First-principles data

Task: estimate the r²SCAN result for PbBaBO$_{3}$Br (No. 143) ((0001) in-plane biaxial strain of -2.4%) (remark: without LO-TO splitting).
Answer: top zone-centre optical mode 1242 cm^-1

Q: What does Hartree-Fock give for Ca$_{2}$S$_{5}$O (No. 5)?
A: The V/N is 24 Å^3/atom.